Calculated properties

Task: estimate the PBEsol result for Al3In3P2N3Sb (space group Pmm2).
Answer: energy of formation -0.23 eV/atom

Task: estimate the LDA result for La2Cr2CSi2 (space group I4/mmm).
Answer: energy of formation -0.47 eV/atom

Q: What does HSE06 give for Mg2Ni3Pt3 (space group Pmmm, no. 47)?
A: The energy of formation is -0.58 eV/atom.

Q: What does MACE-MPA-0 (machine-learned potential) give for Ti2CeB2 (space group I4/mmm, no. 139)?
A: The energy of formation is -0.32 eV/atom.

Q: What does r2SCAN give for Zr2Cr2CN3 (space group Imm2) (spins ferromagnetic) (remark: doubtful: it includes the strain energy of another functional's geometry)?
A: The energy of formation is -0.79 eV/atom.

Task: estimate the PET-MAD-S 1.6 (machine-learned potential) result for SnZnAg2Ba (space group Imm2, no. 44).
Answer: energy of formation -0.31 eV/atom

Q: What does PBEsol give for ordered Na2Cd0.5Zn0.5Sn (space group C2/m, no. 12)?
A: The energy of formation is -0.16 eV/atom.

Task: estimate the RPA@r2SCAN result for HfSr2H8 (space group C2/m, no. 12).
Answer: energy of formation -0.24 eV/atom